{"compound": "Y₃Ru₂In", "space_group": "P4/mmm, tetragonal", "system": "under biaxial strain of -1% in the (110) plane", "method": "DFT (r2SCAN)", "strain perpendicular to the (110) plane [%]": 0.910}
{"compound": "SrPb₂Bi", "space_group": "P4/mmm, tetragonal", "system": "under biaxial strain of -0.8% in the (110) plane", "method": "DFT (PBEsol)", "strain perpendicular to the (110) plane [%]": 0.681}
{"compound": "La6MnZnN2", "space_group": "I4/mmm", "system": "+2.4% biaxial strain in the (110) plane", "method": "DFT (PBEsol)", "strain perpendicular to the (110) plane [%]": -1.920}
{"compound": "BaIn₂Ga₂", "space_group": "I4/mmm, tetragonal", "system": "under biaxial strain of +1.2% in the (110) plane", "method": "DFT (r2SCAN)", "strain perpendicular to the (110) plane [%]": -0.717}